crystal & space group & theory & result \\
\hline
CdIBr & P3m1 & r²SCAN+rVV10 & calculated smallest direct gap including spin–orbit coupling (SOC) 2.38 eV \\
BaZnSn2S6 & C2/c & r²SCAN+rVV10 & Sn 5p orbital occupancy per atom 1.9; S 3p orbital occupancy per atom 4.8; centroid of the occupied S 3p PDOS (E_VBM = 0) -2.15 eV \\
NaLuPdO₃ & C2/m & r2SCAN meta-GGA & electron effective mass m* 0.56 mₑ \\
AcFeTcO₆ & P312 & r²SCAN+U & minimum technetium–oxygen bond distance d_min 1.91 Å; minimum iron–oxygen bond distance d_min 2.00 Å; minimum actinium–oxygen bond distance d_min 2.54 Å \\
YbPd₂As₂ & I4/mmm & r2SCAN meta-GGA & atomic volume 19 Å³/atom \\
YSc2Au & Immm & r2SCAN meta-GGA & elastic constant C44 32.0 GPa; elastic constant C55 45.2 GPa; elastic constant C66 46.6 GPa \\
Fe2Pd4Au3 & C2/m & r2SCAN meta-GGA & elastic constant C44 48.7 GPa; elastic constant C55 52.8 GPa; elastic constant C66 39.0 GPa; elastic constant C15 19.5 GPa; elastic constant C25 21.5 GPa; elastic constant C35 -23.9 GPa \\
ZnInGaTe₄ & I4̄ & r²SCAN shifted to the HSE06 gap + spin-orbit coupling & RI at 589 nm (polarization ⊥ c) 3.50; refractive index nc at 589 nm 3.53 \\